DFT results

C4P2F12 [P-1] by r2SCAN+rVV10 → magnetic moment per atom 0.00 μ_B/atom